Relaxed structures from a DFT study of these cases:
- interstitial C in Al2Ca (Fd-3m)
- the rearranged defect that began as C on Ca's site in Al2Ca (Fd-3m)
- off-center C on Al's site in Al2Ca (Fd-3m)

They can include metastable forms and reference structures, such as a clean host or a free molecule. Learned potentials proposed many of the starting structures, and made any amorphous part.

A periodic cell (Al128CCa64), relaxed in r2SCAN:
193
Lattice="0 -15.9674 0 -15.9674 0 0 0 0 -15.9674" pbc="T T T"
Ca -4.003 -4.003 -15.965
Ca -0.19 -0.19 -15.777
Al -11.007 -14.96 -14.974
Al -8.982 -12.972 -14.972
Al -14.96 -11.007 -14.974
Al -6.985 -10.979 -14.971
Al -12.972 -8.982 -14.972
Al -4.99 -8.986 -14.971
Al -10.979 -6.985 -14.971
Al -2.996 -6.997 -14.969
Al -8.986 -4.99 -14.971
Al -1.007 -5.011 -14.961
Al -6.997 -2.996 -14.969
Al -5.011 -1.007 -14.961
Al -3.032 -14.969 -14.946
Al -1.062 -12.937 -14.905
Al -14.969 -3.032 -14.946
Al -12.937 -1.062 -14.905
Ca -14.025 -14.025 -14.085
Ca -6.002 -13.973 -13.969
Ca -9.974 -9.974 -13.97
Ca -2.005 -9.971 -13.963
Ca -13.973 -6.002 -13.969
Ca -5.992 -5.992 -13.969
Ca -9.971 -2.005 -13.963
Ca -2.044 -2.044 -13.923
Al -8.996 -14.967 -12.972
Al -10.985 -12.974 -12.981
Al -3.013 -12.964 -12.954
Al -12.974 -10.985 -12.981
Al -4.997 -10.975 -12.969
Al -14.967 -8.996 -12.972
Al -6.986 -8.981 -12.976
Al -8.981 -6.986 -12.976
Al -0.998 -6.997 -12.971
Al -10.975 -4.997 -12.969
Al -3.003 -5.004 -12.964
Al -12.964 -3.013 -12.954
Al -5.004 -3.003 -12.964
Al -6.997 -0.998 -12.971
Al -1.021 -14.969 -12.935
Al -14.969 -1.021 -12.935
Ca -11.986 -15.964 -11.978
Ca -15.964 -11.986 -11.978
Ca -7.986 -11.973 -11.975
Ca -11.973 -7.986 -11.975
Ca -3.995 -7.985 -11.972
Ca -7.985 -3.995 -11.972
Ca -0.002 -4.003 -11.965
Ca -4.003 -0.002 -11.965
Al -14.971 -14.971 -10.977
Al -6.987 -14.969 -10.975
Al -12.983 -12.983 -10.997
Al -4.992 -12.97 -10.975
Al -10.98 -10.98 -10.986
Al -2.999 -10.975 -10.97
Al -8.981 -8.981 -10.981
Al -0.996 -8.986 -10.977
Al -14.969 -6.987 -10.975
Al -6.988 -6.988 -10.976
Al -12.97 -4.992 -10.975
Al -4.996 -4.996 -10.972
Al -10.975 -2.999 -10.97
Al -3.003 -3.003 -10.964
Al -8.986 -0.996 -10.977
Al -1.007 -1.007 -10.957
Ca -9.981 -13.97 -9.985
Ca -1.998 -13.973 -9.965
Ca -13.97 -9.981 -9.985
Ca -5.99 -9.977 -9.978
Ca -9.977 -5.99 -9.978
Ca -1.998 -5.992 -9.975
Ca -13.973 -1.998 -9.965
Ca -5.992 -1.998 -9.975
Al -12.977 -14.967 -8.984
Al -4.993 -14.969 -8.981
Al -14.967 -12.977 -8.984
Al -6.985 -12.971 -8.982
Al -8.978 -10.977 -8.991
Al -0.997 -10.979 -8.983
Al -10.977 -8.978 -8.991
Al -2.992 -8.981 -8.982
Al -12.971 -6.985 -8.982
Al -4.991 -6.988 -8.98
Al -14.969 -4.993 -8.981
Al -6.988 -4.991 -8.98
Al -8.981 -2.992 -8.982
Al -0.998 -2.996 -8.971
Al -10.979 -0.997 -8.983
Al -2.996 -0.998 -8.971
Ca -7.982 -15.965 -7.985
Ca -11.97 -11.97 -7.999
Ca -3.993 -11.973 -7.982
Ca -15.965 -7.982 -7.985
Ca -7.98 -7.98 -7.987
Ca -11.973 -3.993 -7.982
Ca -3.995 -3.995 -7.982
Ca 0.001 0.001 -7.956
Al -10.969 -14.964 -6.998
Al -2.996 -14.967 -6.972
Al -8.971 -12.967 -6.997
Al -0.996 -12.972 -6.986
Al -14.964 -10.969 -6.998
Al -6.977 -10.977 -6.989
Al -12.967 -8.971 -6.997
Al -4.986 -8.981 -6.987
Al -10.977 -6.977 -6.989
Al -2.992 -6.986 -6.986
Al -8.981 -4.986 -6.987
Al -0.996 -4.99 -6.981
Al -14.967 -2.996 -6.972
Al -6.986 -2.992 -6.986
Al -12.972 -0.996 -6.986
Al -4.99 -0.996 -6.981
Ca -13.955 -13.955 -5.992
Ca -5.982 -13.97 -5.986
Ca -9.953 -9.953 -6.014
Ca -1.997 -9.974 -5.993
Ca -13.97 -5.982 -5.986
Ca -5.99 -5.99 -5.99
Ca -9.974 -1.997 -5.993
Ca -2.005 -2.005 -5.996
Al -8.969 -14.964 -4.998
Al -0.994 -14.96 -4.96
Al -2.987 -12.974 -4.982
Al -10.941 -12.943 -5.027
Al -4.981 -10.98 -4.988
Al -12.943 -10.941 -5.027
Al -14.964 -8.969 -4.998
Al -6.977 -8.978 -4.99
Al -8.978 -6.977 -4.99
Al -0.997 -6.985 -4.989
Al -10.98 -4.981 -4.988
Al -2.999 -4.997 -4.992
Al -12.974 -2.987 -4.982
Al -4.997 -2.999 -4.992
Al -14.96 -0.994 -4.96
Al -6.985 -0.997 -4.989
Ca -11.929 -15.963 -4.039
Ca -3.99 -15.964 -3.981
Ca -7.969 -11.97 -3.997
Ca -15.963 -11.929 -4.039
Ca -11.97 -7.969 -3.997
Ca -3.993 -7.986 -3.994
Ca -15.964 -3.99 -3.981
Ca -7.986 -3.993 -3.994
Al -14.916 -14.916 -3.112
Al -12.909 -12.909 -3.059
Al -6.983 -14.967 -2.991
Al -4.97 -12.983 -2.985
Al -2.987 -10.985 -2.993
Al -10.941 -10.941 -3.024
Al -8.971 -8.971 -3.001
Al -0.996 -8.982 -2.996
Al -14.967 -6.983 -2.991
Al -6.985 -6.985 -2.996
Al -12.983 -4.97 -2.985
Al -4.992 -4.992 -2.997
Al -10.985 -2.987 -2.993
Al -3.013 -3.013 -3.003
Al -1.062 -1.062 -3.03
Al -8.982 -0.996 -2.996
Ca -9.975 -13.955 -2.012
Ca -13.955 -9.975 -2.012
Ca -5.982 -9.981 -1.997
Ca -9.981 -5.982 -1.997
Ca -1.998 -6.002 -1.994
Ca -6.002 -1.998 -1.994
Ca -1.883 -14.025 -1.942
Ca -14.025 -1.883 -1.942
Al -12.856 -14.916 -1.052
C -14.827 -14.827 -1.141
Al -14.916 -12.856 -1.052
Al -4.991 -14.971 -0.996
Al -6.983 -12.977 -1
Al -8.969 -10.969 -1.004
Al -0.994 -11.007 -1.007
Al -10.969 -8.969 -1.004
Al -2.996 -8.996 -1.001
Al -12.977 -6.983 -1
Al -4.993 -6.987 -0.998
Al -14.971 -4.991 -0.996
Al -6.987 -4.993 -0.998
Al -8.996 -2.996 -1.001
Al -1.021 -3.032 -0.998
Al -11.007 -0.994 -1.007
Al -3.032 -1.021 -0.998
Ca -3.99 -11.986 -0.004
Ca -11.929 -11.929 -0.004
Ca -7.982 -7.982 -0.002
Ca 0.001 -8.012 -0.001
Ca -11.986 -3.99 -0.004
Ca -8.012 0.001 -0.001

A periodic cell (Al128CCa63), relaxed in r2SCAN:
192
Lattice="0 -15.9674 0 -15.9674 0 0 0 0 -15.9674" pbc="T T T"
Ca -11.988 -11.987 -15.961
Ca -4.001 -11.967 -15.962
Ca -0.005 -7.986 -15.965
Ca -3.972 -3.956 -15.961
Al -11.013 -14.972 -14.966
Al -8.994 -12.969 -14.966
Al -14.993 -11.034 -14.966
Al -6.983 -10.981 -14.967
Al -12.984 -8.995 -14.971
Al -4.99 -8.983 -14.968
Al -10.982 -6.993 -14.968
Al -2.995 -6.975 -14.968
Al -8.972 -4.988 -14.969
Al -0.996 -4.943 -14.967
Al -14.957 -3.022 -14.97
Al -6.967 -2.973 -14.98
C -14.996 -0.962 -15.044
Al -12.936 -1.013 -14.964
Al -4.995 -0.999 -15.019
Al -1.006 -13.084 -14.948
Ca -14.069 -14.113 -14.061
Ca -1.829 -1.822 -14.108
Ca -6.011 -13.969 -13.968
Ca -9.984 -9.982 -13.972
Ca -2 -9.994 -13.974
Ca -13.971 -5.984 -13.973
Ca -5.98 -5.979 -13.975
Ca -9.982 -1.998 -13.97
Al -8.989 -14.968 -12.973
Al -10.99 -12.979 -12.978
Al -12.984 -10.998 -12.987
Al -4.997 -10.983 -12.973
Al -14.972 -8.987 -12.979
Al -6.987 -8.977 -12.973
Al -8.972 -6.988 -12.978
Al -0.999 -6.979 -12.98
Al -10.97 -4.992 -12.974
Al -2.985 -4.966 -12.986
Al -12.956 -3.008 -12.965
Al -4.96 -2.965 -12.986
Al -14.959 -0.994 -12.971
Al -6.977 -0.991 -12.975
Al -2.971 -12.954 -12.926
Al -1.027 -14.848 -12.83
Ca -11.952 -15.957 -11.956
Ca -15.934 -11.959 -11.959
Ca -7.992 -11.972 -11.972
Ca -11.976 -7.988 -11.979
Ca -3.991 -7.98 -11.979
Ca -7.975 -3.987 -11.976
Ca -0.011 -4.004 -11.965
Ca -3.993 0.001 -11.961
Al -14.959 -14.959 -11.007
Al -6.985 -14.968 -10.979
Al -12.972 -12.975 -10.984
Al -5.004 -12.975 -10.977
Al -10.98 -10.979 -10.98
Al -2.986 -10.978 -10.979
Al -8.983 -8.98 -10.98
Al -0.999 -8.977 -10.978
Al -14.968 -6.987 -10.983
Al -6.984 -6.982 -10.982
Al -12.973 -4.991 -10.98
Al -4.983 -4.982 -10.985
Al -10.976 -2.996 -10.978
Al -2.985 -2.975 -11.003
Al -8.979 -0.999 -10.978
Al -0.999 -1.002 -11.03
Ca -9.978 -13.97 -9.977
Ca -13.967 -9.975 -9.978
Ca -5.992 -9.978 -9.98
Ca -9.978 -5.988 -9.979
Ca -1.997 -5.984 -9.983
Ca -13.972 -1.999 -9.993
Ca -5.987 -1.996 -9.981
Ca -2.011 -13.957 -9.941
Al -12.979 -14.969 -8.986
Al -4.995 -14.972 -8.974
Al -14.961 -12.963 -8.975
Al -6.986 -12.97 -8.978
Al -8.984 -10.977 -8.982
Al -0.996 -10.972 -8.971
Al -10.98 -8.98 -8.983
Al -2.995 -8.981 -8.982
Al -12.978 -6.99 -8.978
Al -4.986 -6.984 -8.99
Al -14.969 -4.988 -8.983
Al -6.985 -4.987 -8.985
Al -8.978 -2.989 -8.977
Al -0.996 -2.989 -8.991
Al -10.981 -0.999 -8.983
Al -2.996 -0.999 -8.988
Ca -11.97 -11.973 -7.981
Ca -3.994 -11.975 -7.974
Ca -7.985 -7.981 -7.987
Ca -0.002 -7.982 -7.982
Ca -11.978 -3.991 -7.981
Ca -3.991 -3.992 -7.991
Ca -7.985 0 -7.983
Ca -0.001 0 -7.991
Al -10.982 -14.97 -6.984
Al -2.991 -14.974 -6.973
Al -8.977 -12.973 -6.982
Al -0.994 -12.977 -6.972
Al -14.966 -10.98 -6.979
Al -6.985 -10.977 -6.984
Al -12.975 -8.978 -6.988
Al -4.988 -8.985 -6.987
Al -10.98 -6.983 -6.987
Al -2.997 -6.986 -6.984
Al -8.984 -4.988 -6.988
Al -0.998 -4.985 -6.987
Al -14.971 -2.991 -6.983
Al -6.988 -2.995 -6.989
Al -12.982 -0.997 -6.979
Al -4.987 -1 -6.982
Ca -13.97 -13.973 -5.989
Ca -5.983 -13.975 -5.982
Ca -9.979 -9.976 -5.99
Ca -1.994 -9.984 -5.982
Ca -13.971 -5.985 -5.987
Ca -5.989 -5.989 -5.994
Ca -9.985 -1.995 -5.989
Ca -1.996 -1.996 -5.996
Al -8.976 -14.973 -4.988
Al -0.99 -14.978 -4.963
Al -10.971 -12.978 -4.992
Al -2.991 -12.977 -4.98
Al -12.974 -10.981 -4.987
Al -4.989 -10.978 -4.989
Al -14.968 -8.986 -4.987
Al -6.986 -8.981 -4.991
Al -8.983 -6.985 -4.991
Al -0.996 -6.991 -4.988
Al -10.981 -4.987 -4.989
Al -2.993 -4.997 -5.001
Al -12.983 -2.985 -4.973
Al -4.985 -2.995 -4.992
Al -14.973 -0.996 -4.967
Al -6.985 -1.002 -4.993
Ca -15.962 -11.988 -3.977
Ca -7.975 -11.97 -3.992
Ca -11.976 -7.982 -3.994
Ca -3.994 -7.993 -3.993
Ca -15.959 -3.984 -3.986
Ca -7.991 -3.999 -3.999
Ca -11.985 -0.006 -3.983
Ca -3.981 -0.006 -3.973
Al -6.975 -14.982 -2.982
Al -12.953 -12.966 -2.996
Al -4.984 -12.972 -2.983
Al -10.971 -10.97 -2.992
Al -2.994 -10.99 -2.985
Al -8.983 -8.982 -2.997
Al -0.995 -8.994 -2.987
Al -14.969 -6.983 -2.996
Al -6.983 -6.985 -2.999
Al -12.977 -4.983 -2.99
Al -4.995 -4.998 -2.994
Al -10.989 -2.992 -2.99
Al -3.005 -2.998 -2.988
Al -8.996 -1.002 -3
Al -14.975 -14.983 -2.946
Al -0.977 -0.995 -2.943
Ca -9.949 -13.96 -2.006
Ca -1.988 -13.992 -1.977
Ca -13.973 -9.977 -1.997
Ca -5.989 -9.978 -1.996
Ca -9.979 -5.993 -1.997
Ca -2.009 -6.021 -2.006
Ca -6.02 -2.024 -2.025
Ca -14.047 -1.92 -1.866
Al -12.893 -14.906 -1.064
Al -1.059 -3.078 -1.077
Al -5.012 -15.017 -1.019
Al -14.975 -13.017 -0.997
Al -6.982 -12.971 -0.991
Al -8.981 -10.975 -0.995
Al -1.002 -11.028 -0.985
Al -10.981 -8.987 -0.997
Al -2.992 -8.993 -0.993
Al -12.98 -6.987 -0.998
Al -4.99 -6.986 -0.995
Al -14.965 -4.962 -0.998
Al -6.985 -4.992 -0.997
Al -8.988 -2.996 -0.998
Al -11.011 -1.005 -0.996
Al -2.957 -0.955 -0.987
Al -0.097 -15.761 -0.292
Ca -7.983 -7.984 0
Ca -11.947 -4.022 -0.009
Ca -7.995 0 0.001

A periodic cell (Al128CCa63), relaxed in r2SCAN:
192
Lattice="0 -15.9674 0 -15.9674 0 0 0 0 -15.9674" pbc="T T T"
Ca -7.96 -15.965 -15.965
Ca -11.961 -11.961 -15.96
Ca -15.965 -7.96 -15.965
Ca -4.026 -4.026 -15.953
Al -10.978 -14.958 -14.958
Al -8.975 -12.971 -14.967
Al -14.958 -10.978 -14.958
Al -6.977 -10.977 -14.973
Al -12.971 -8.975 -14.967
Al -4.984 -8.983 -14.972
Al -10.977 -6.977 -14.973
Al -2.989 -6.975 -14.97
Al -8.983 -4.984 -14.972
Al -1.008 -4.922 -14.978
Al -6.975 -2.989 -14.97
Al -4.922 -1.008 -14.978
Al -1.001 -12.931 -14.901
Al -12.931 -1.001 -14.901
Al -3.102 -14.84 -14.84
Al -14.84 -3.102 -14.84
Ca -1.618 -1.618 -14.475
Ca -14.06 -14.06 -14.06
Ca -6.017 -13.953 -13.953
Ca -9.976 -9.976 -13.968
Ca -1.996 -9.951 -13.962
Ca -13.953 -6.017 -13.953
Ca -5.988 -5.988 -13.968
Ca -9.951 -1.996 -13.962
Al -8.975 -14.967 -12.971
Al -10.986 -12.975 -12.975
Al -12.975 -10.986 -12.975
Al -5 -10.959 -12.962
Al -14.967 -8.975 -12.971
Al -6.985 -8.979 -12.976
Al -8.979 -6.985 -12.976
Al -1.001 -6.96 -12.973
Al -10.959 -5 -12.962
Al -2.988 -4.968 -12.985
Al -4.968 -2.988 -12.985
Al -6.96 -1.001 -12.973
Al -1.001 -14.901 -12.931
Al -3.022 -12.926 -12.926
Al -12.926 -3.022 -12.926
Al -14.901 -1.001 -12.931
Ca -11.961 -15.96 -11.961
Ca -15.96 -11.961 -11.961
Ca -7.988 -11.97 -11.97
Ca -11.97 -7.988 -11.97
Ca -3.995 -7.977 -11.972
Ca -7.977 -3.995 -11.972
Ca -0.021 -3.954 -11.996
Ca -3.954 -0.021 -11.996
Al -14.958 -14.958 -10.978
Al -6.977 -14.973 -10.977
Al -12.975 -12.975 -10.986
Al -5 -12.962 -10.959
Al -10.978 -10.978 -10.978
Al -3.003 -10.964 -10.964
Al -8.981 -8.981 -10.979
Al -0.996 -8.976 -10.972
Al -14.973 -6.977 -10.977
Al -6.987 -6.987 -10.983
Al -12.962 -5 -10.959
Al -4.985 -4.985 -10.986
Al -10.964 -3.003 -10.964
Al -2.98 -2.98 -11.004
Al -8.976 -0.996 -10.972
Al -0.987 -0.987 -11.016
Ca -9.976 -13.968 -9.976
Ca -1.996 -13.962 -9.951
Ca -13.968 -9.976 -9.976
Ca -5.994 -9.973 -9.973
Ca -9.973 -5.994 -9.973
Ca -1.996 -5.978 -9.989
Ca -13.962 -1.996 -9.951
Ca -5.978 -1.996 -9.989
Al -12.971 -14.967 -8.975
Al -4.984 -14.972 -8.983
Al -14.967 -12.971 -8.975
Al -6.985 -12.976 -8.979
Al -8.981 -10.979 -8.981
Al -0.996 -10.972 -8.976
Al -10.979 -8.981 -8.981
Al -2.995 -8.979 -8.979
Al -12.976 -6.985 -8.979
Al -4.989 -6.989 -8.989
Al -14.972 -4.984 -8.983
Al -6.989 -4.989 -8.989
Al -8.979 -2.995 -8.979
Al -0.997 -2.985 -8.996
Al -10.972 -0.996 -8.976
Al -2.985 -0.997 -8.996
Ca -15.965 -15.965 -7.96
Ca -11.97 -11.97 -7.988
Ca -3.995 -11.972 -7.977
Ca -7.988 -7.988 -7.988
Ca -0.001 -7.983 -7.983
Ca -11.972 -3.995 -7.977
Ca -4 -4 -8
Ca -7.983 -0.001 -7.983
Al -10.977 -14.973 -6.977
Al -2.989 -14.97 -6.975
Al -8.979 -12.976 -6.985
Al -1.001 -12.973 -6.96
Al -14.973 -10.977 -6.977
Al -6.987 -10.983 -6.987
Al -12.976 -8.979 -6.985
Al -4.989 -8.989 -6.989
Al -10.983 -6.987 -6.987
Al -2.996 -6.997 -6.997
Al -8.989 -4.989 -6.989
Al -1 -4.994 -6.997
Al -14.97 -2.989 -6.975
Al -6.997 -2.996 -6.997
Al -12.973 -1.001 -6.96
Al -4.994 -1 -6.997
Ca -13.953 -13.953 -6.017
Ca -5.988 -13.968 -5.988
Ca -9.973 -9.973 -5.994
Ca -1.996 -9.989 -5.978
Ca -13.968 -5.988 -5.988
Ca -6.015 -6.015 -6.015
Ca -9.989 -1.996 -5.978
Ca -2.015 -2.015 -6.014
Al -8.983 -14.972 -4.984
Al -10.959 -12.962 -5
Al -2.988 -12.985 -4.968
Al -12.962 -10.959 -5
Al -4.985 -10.986 -4.985
Al -14.972 -8.983 -4.984
Al -6.989 -8.989 -4.989
Al -8.989 -6.989 -4.989
Al -1 -6.997 -4.994
Al -10.986 -4.985 -4.985
Al -3.028 -5.034 -5.034
Al -12.985 -2.988 -4.968
Al -5.034 -3.028 -5.034
Al -6.997 -1 -4.994
Al -1.008 -14.978 -4.922
Al -14.978 -1.008 -4.922
Ca -4.026 -15.953 -4.026
Ca -7.977 -11.972 -3.995
Ca -0.021 -11.996 -3.954
Ca -11.972 -7.977 -3.995
Ca -4 -8 -4
Ca -15.953 -4.026 -4.026
Ca -8 -4 -4
Ca -11.996 -0.021 -3.954
Al -14.84 -14.84 -3.102
Al -3.084 -3.084 -3.084
Al -1.12 -1.12 -3.132
Al -6.975 -14.97 -2.989
Al -4.968 -12.985 -2.988
Al -12.926 -12.926 -3.022
Al -10.964 -10.964 -3.003
Al -2.98 -11.004 -2.98
Al -8.979 -8.979 -2.995
Al -0.997 -8.996 -2.985
Al -14.97 -6.975 -2.989
Al -6.997 -6.997 -2.996
Al -12.985 -4.968 -2.988
Al -5.034 -5.034 -3.028
Al -11.004 -2.98 -2.98
Al -8.996 -0.997 -2.985
Ca -9.951 -13.962 -1.996
Ca -13.962 -9.951 -1.996
Ca -5.978 -9.989 -1.996
Ca -9.989 -5.978 -1.996
Ca -2.015 -6.014 -2.015
Ca -6.014 -2.015 -2.015
Ca -1.618 -14.475 -1.618
Ca -14.475 -1.618 -1.618
Al -1.12 -3.132 -1.12
Al -3.132 -1.12 -1.12
C -1.108 -1.108 -1.108
Al -4.922 -14.978 -1.008
Al -12.931 -14.901 -1.001
Al -6.96 -12.973 -1.001
Al -14.901 -12.931 -1.001
Al -8.976 -10.972 -0.996
Al -0.987 -11.016 -0.987
Al -10.972 -8.976 -0.996
Al -2.985 -8.996 -0.997
Al -12.973 -6.96 -1.001
Al -4.994 -6.997 -1
Al -6.997 -4.994 -1
Al -14.978 -4.922 -1.008
Al -8.996 -2.985 -0.997
Al -11.016 -0.987 -0.987
Ca -3.954 -11.996 -0.021
Ca -7.983 -7.983 -0.001
Ca -11.996 -3.954 -0.021

A periodic cell (Al127CCa64), relaxed in r2SCAN:
192
Lattice="0 -15.9674 0 -15.9674 0 0 0 0 -15.9674" pbc="T T T"
Ca -7.986 -15.965 -15.965
Ca -4 -11.977 -15.966
Ca -15.965 -7.986 -15.965
Ca -7.989 -7.989 -15.956
Ca -11.977 -4 -15.966
Ca -3.998 -3.998 -15.963
Al -10.998 -14.971 -14.971
Al -3.007 -14.974 -14.974
Al -8.989 -12.97 -14.957
Al -1.016 -12.981 -14.981
Al -14.971 -10.998 -14.971
Al -7 -10.985 -14.955
Al -12.97 -8.989 -14.957
Al -4.999 -8.99 -14.959
Al -10.985 -7 -14.955
Al -2.999 -6.992 -14.962
Al -8.99 -4.999 -14.959
Al -0.999 -4.996 -14.969
Al -14.974 -3.007 -14.974
Al -6.992 -2.999 -14.962
Al -12.981 -1.016 -14.981
Al -4.996 -0.999 -14.969
Ca -14.021 -14.021 -14.021
Ca -6.006 -13.962 -13.962
Ca -9.995 -9.995 -13.974
Ca -1.998 -9.985 -13.97
Ca -13.962 -6.006 -13.962
Ca -9.985 -1.998 -13.97
Ca -2.003 -2.003 -13.973
Ca -6.005 -6.005 -13.945
Al -8.989 -14.957 -12.97
Al -1.016 -14.981 -12.981
Al -11.055 -13.025 -13.025
Al -3.003 -12.975 -12.975
Al -13.025 -11.055 -13.025
Al -5 -10.982 -12.968
Al -14.957 -8.989 -12.97
Al -0.995 -6.992 -12.973
Al -10.982 -5 -12.968
Al -2.994 -4.995 -12.974
Al -12.975 -3.003 -12.975
Al -4.995 -2.994 -12.974
Al -14.981 -1.016 -12.981
Al -6.992 -0.995 -12.973
Al -7.004 -9.006 -12.946
Al -9.006 -7.004 -12.946
Ca -4 -15.966 -11.977
Ca -0.002 -11.984 -11.984
Ca -3.987 -7.984 -11.97
Ca -15.966 -4 -11.977
Ca -7.984 -3.987 -11.97
Ca -11.984 -0.002 -11.984
Ca -8.078 -11.932 -11.932
Ca -11.932 -8.078 -11.932
Al -13.025 -13.025 -11.055
Al -14.971 -14.971 -10.998
Al -7 -14.955 -10.985
Al -5 -12.968 -10.982
Al -2.989 -10.981 -10.981
Al -0.992 -8.986 -10.98
Al -8.943 -8.943 -10.967
Al -14.955 -7 -10.985
Al -12.968 -5 -10.982
Al -4.983 -4.983 -10.968
Al -10.981 -2.989 -10.981
Al -3 -3 -10.977
Al -8.986 -0.992 -10.98
Al -0.997 -0.997 -10.982
Al -6.984 -6.984 -10.932
C -10.287 -10.287 -10.287
Ca -9.995 -13.974 -9.995
Ca -1.998 -13.97 -9.985
Ca -13.974 -9.995 -9.995
Ca -5.945 -9.969 -9.969
Ca -1.985 -5.989 -9.979
Ca -9.969 -5.945 -9.969
Ca -13.97 -1.998 -9.985
Ca -5.989 -1.985 -9.979
Al -12.97 -14.957 -8.989
Al -4.999 -14.959 -8.99
Al -14.957 -12.97 -8.989
Al -7.004 -12.946 -9.006
Al -0.992 -10.98 -8.986
Al -2.978 -8.978 -8.978
Al -12.946 -7.004 -9.006
Al -4.969 -6.974 -8.973
Al -14.959 -4.999 -8.99
Al -6.974 -4.969 -8.973
Al -8.978 -2.978 -8.978
Al -0.994 -2.991 -8.986
Al -10.98 -0.992 -8.986
Al -2.991 -0.994 -8.986
Al -8.943 -10.967 -8.943
Al -10.967 -8.943 -8.943
Ca -11.932 -11.932 -8.078
Ca -15.965 -15.965 -7.986
Ca -7.989 -15.956 -7.989
Ca -3.987 -11.97 -7.984
Ca -15.956 -7.989 -7.989
Ca -11.97 -3.987 -7.984
Ca -3.985 -3.985 -7.981
Ca -7.944 -7.944 -7.944
Al -10.985 -14.955 -7
Al -2.999 -14.962 -6.992
Al -0.995 -12.973 -6.992
Al -9.006 -12.946 -7.004
Al -14.955 -10.985 -7
Al -6.984 -10.932 -6.984
Al -12.946 -9.006 -7.004
Al -4.969 -8.973 -6.974
Al -10.932 -6.984 -6.984
Al -2.981 -6.982 -6.982
Al -8.973 -4.969 -6.974
Al -0.986 -4.992 -6.989
Al -14.962 -2.999 -6.992
Al -6.982 -2.981 -6.982
Al -12.973 -0.995 -6.992
Al -4.992 -0.986 -6.989
Ca -13.962 -13.962 -6.006
Ca -6.005 -13.945 -6.005
Ca -1.985 -9.979 -5.989
Ca -13.945 -6.005 -6.005
Ca -5.974 -5.974 -5.974
Ca -9.979 -1.985 -5.989
Ca -1.994 -1.994 -5.991
Ca -9.969 -9.969 -5.945
Al -8.99 -14.959 -4.999
Al -0.999 -14.969 -4.996
Al -10.982 -12.968 -5
Al -2.994 -12.974 -4.995
Al -12.968 -10.982 -5
Al -4.983 -10.968 -4.983
Al -14.959 -8.99 -4.999
Al -6.974 -8.973 -4.969
Al -8.973 -6.974 -4.969
Al -0.986 -6.989 -4.992
Al -10.968 -4.983 -4.983
Al -2.987 -4.988 -4.988
Al -12.974 -2.994 -4.995
Al -4.988 -2.987 -4.988
Al -14.969 -0.999 -4.996
Al -6.989 -0.986 -4.992
Ca -11.977 -15.966 -4
Ca -3.998 -15.963 -3.998
Ca -15.966 -11.977 -4
Ca -7.984 -11.97 -3.987
Ca -11.97 -7.984 -3.987
Ca -3.985 -7.981 -3.985
Ca -15.963 -3.998 -3.998
Ca -7.981 -3.985 -3.985
Al -14.974 -14.974 -3.007
Al -6.992 -14.962 -2.999
Al -12.975 -12.975 -3.003
Al -4.995 -12.974 -2.994
Al -10.981 -10.981 -2.989
Al -3 -10.977 -3
Al -8.978 -8.978 -2.978
Al -0.994 -8.986 -2.991
Al -14.962 -6.992 -2.999
Al -6.982 -6.982 -2.981
Al -12.974 -4.995 -2.994
Al -4.988 -4.988 -2.987
Al -10.977 -3 -3
Al -2.995 -2.995 -2.995
Al -8.986 -0.994 -2.991
Al -1.002 -1.002 -3.001
Ca -9.985 -13.97 -1.998
Ca -2.003 -13.973 -2.003
Ca -13.97 -9.985 -1.998
Ca -5.989 -9.979 -1.985
Ca -9.979 -5.989 -1.985
Ca -1.994 -5.991 -1.994
Ca -13.973 -2.003 -2.003
Ca -5.991 -1.994 -1.994
Al -12.981 -14.981 -1.016
Al -4.996 -14.969 -0.999
Al -14.981 -12.981 -1.016
Al -6.992 -12.973 -0.995
Al -8.986 -10.98 -0.992
Al -0.997 -10.982 -0.997
Al -10.98 -8.986 -0.992
Al -2.991 -8.986 -0.994
Al -12.973 -6.992 -0.995
Al -4.992 -6.989 -0.986
Al -14.969 -4.996 -0.999
Al -6.989 -4.992 -0.986
Al -8.986 -2.991 -0.994
Al -1.002 -3.001 -1.002
Al -10.982 -0.997 -0.997
Al -3.001 -1.002 -1.002
Ca -11.984 -11.984 -0.002
Ca -0.015 -0.015 -0.015
